First-principles data

| crystal | symmetry | theory | remark | result | expt. |
|---|---|---|---|---|---|
| P63/mmc Ti2AlN(10-10)/P42/mnm GeO2(100) | - | r2SCAN+rVV10 | - | shortest nearest-neighbour distance across the interface 1.78 Å; potential step due to the interface dipole -1.62 eV | - |
| P-6m2 LiPd(10-11)/P-31m BaSb2O6(10-11) | - | r2SCAN+rVV10 | - | shortest nearest-neighbour distance across the interface 1.84 Å; potential step due to the interface dipole -0.836 eV | - |
| Ru(0001)–Sr-terminated orthorhombic perovskite-type SrHfO3(101) interface | - | r2SCAN+rVV10 with HSE06 band edges | - | Schottky barrier Φn 2.62 eV | - |
| Pm-3m TiIr3(110)/Fm-3m CdF2(110) | - | r2SCAN+rVV10 | - | shortest nearest-neighbour distance across the interface 1.87 Å; potential step due to the interface dipole -0.928 eV | - |
| I4/mcm Ta5Si3(110)/P212121 ZnO2H2(001) | - | r2SCAN+rVV10 | - | shortest nearest-neighbour distance across the interface 1.90 Å; potential step due to the interface dipole 0.214 eV | - |
| Ia-3 Lu2O3(100) on I4/mmm Ca4As2O(001) | - | r2SCAN+rVV10 with HSE06 band edges | - | VBM of Lu2O3 relative to Ca4As2O -3.76 eV; CBM of Lu2O3 relative to Ca4As2O 0.0969 eV | - |
| Mo on In2AsP(110) | - | r2SCAN | - | specific interface energy γi 0.839 J m-2 | - |
| Fm-3m Pd(110)/Cmc21 Sr2Nb2O7(010) | - | r2SCAN+rVV10 | - | shortest nearest-neighbour distance across the interface 2.09 Å; potential step due to the interface dipole 0.812 eV | - |
| Fm-3m Al(111)/P21/m ZrS3(001) | - | r2SCAN+rVV10 | - | shortest nearest-neighbour distance across the interface 2.29 Å; potential step due to the interface dipole -0.788 eV | - |
| I4/mmm In(110)/I222 Ag2BaSnS4(001) | - | r2SCAN+rVV10 | this method failed a lab check: work of separation | work of separation (WoS) 0.477 J m-2 | - |
| P-62m Pd2Si(11-21)/P21 Te2O5(001) | - | r2SCAN+rVV10 | - | shortest nearest-neighbour distance across the interface 1.68 Å; potential step due to the interface dipole -0.419 eV | - |
| Ti3AlC2 | P63/mmc | r2SCAN | - | K0 168 GPa | bulk modulus = 165 GPa (sound velocities) |
| I-42m Ag2BaGeS4(110)/Pnma BaCu2Se2(001) heterojunction | - | r2SCAN+rVV10 with HSE06 band edges | - | VBM of Ag2BaGeS4 relative to BaCu2Se2 -0.253 eV; CBM of Ag2BaGeS4 relative to BaCu2Se2 -0.316 eV | - |
| Fm-3m CaF2(111)/P213 RuSi(100) heterojunction, coincidence cell 2 | - | r2SCAN+rVV10 with HSE06 band edges | - | VBM of CaF2 relative to RuSi -5.75 eV; CBM of CaF2 relative to RuSi 3.04 eV | - |
| Cmc21 Cs2S3(110)/P63mc CdS(10-10) | - | r2SCAN+rVV10 | - | work of separation (WoS) 0.460 J m-2; shortest nearest-neighbour distance across the interface 2.57 Å; potential step due to the interface dipole -1.83 eV | - |
| Fm-3m Al(110)/P2/c LuTaO4(010) | - | r2SCAN+rVV10 | this method failed a lab check: work of separation | work of separation (WoS) 0.604 J m-2 | - |